monoclinic Li$_{4}$Mg(100) surface (C2/m), 20.5 Å film by DFT-PBEsol → mean nearest-neighbour distance 2.874 Å, vertical distance between the film's topmost and bottommost nuclei 19.05 Å, minimum distance between any two atoms 2.788 Å
tetragonal In$_{2}$SbAs (P$\bar{4}$m2) by DFT-PBEsol → volume per atom 31.4 Å³ per atom
monoclinic In$_{2}$Ga$_{3}$As$_{3}$Sb$_{2}$ (Cm), neutral Sb$_{\mathrm{In}}$ (next to 1 As and 3 Sb), 30-atom cell, from the pure elements by WC (remark: doubtful: it includes the strain energy of another functional's geometry) → formation enthalpy 1.38 eV
ferroelectric LiTaO3 (R3c), (11-20) surface, 5.1 Å film by HSE06@PBE → calculated min. direct gap 5.673 eV; vs experiment: bulk LiTaO3 (R3c): smallest direct gap 4.9 eV (298 K)
tetragonal TiWRu$_{2}$(110) surface (P4/mmm), 8.4 Å film by DFT-r2SCAN (remark: doubtful: it includes the strain energy of another functional's geometry) → surface energy γ 2.59 J/m2
monoclinic In$_{8}$SbPAs$_{6}$ (Cm) by r²SCAN+rVV10 (remark: doubtful: it includes the strain energy of another functional's geometry) → mixing enthalpy with respect to Cm In$_{4}$PAs$_{3}$ and Cm In$_{4}$SbAs$_{3}$ 5.147 meV atom⁻¹
cubic BN(110) surface, 11.5 Å film by HSEsol → ionization energy 7.58 eV
cubic YPtBi(110) surface (F$\bar{4}$3m), 7.2 Å film by DFT-PBE → work function Φ 3.71 eV
trigonal HfMoCN (P3m1) by DFT-r2SCAN → density of states within about 0.2 eV of the Fermi energy 0.366 states/eV per atom, Fermi-surface average of v$_{F}$ 3.543 10⁵ m/s
orthorhombic TiNb$_{2}$N$_{3}$(010) surface (Cmcm), 22.9 Å film by DFT-PBEsol → work function Φ 3.72 eV
fcc Co(001) surface, 8.7 Å film by DFT-PBEsol → net spin moment 1.72 μB per atom
trigonal Ga$_{2}$AlP$_{2}$As (P3m1) by rSCAN → hole effective mass (harmonic mean over directions) 0.255 m_0